ωB97M-V//r²SCAN+rVV10 run on amorphous SiO2 dried to 1.4 free OH per nm², with strained Si atoms exposed, reaction HfCl4 → HfCl3* + Cl* at a full inhibitor layer of aniline (bound by aniline → C6H6N* + H*; 1.4 per nm²), less one molecule per cell,, 1.45 nm² cell (remark: not checked against measurements; one patch of a glass that a learned potential made; the slab has a lower form) finished: transition-state energy referenced to the reactants at infinite separation = -1.01 eV, activation barrier relative to the adsorbed state = 0.45 eV, shift of the transition-state energy by the inhibitor, inhibited less uninhibited surface, each at its best site = 0.06 eV, reaction energy to the adsorbed products, relative to the separated reactants = -3.32 eV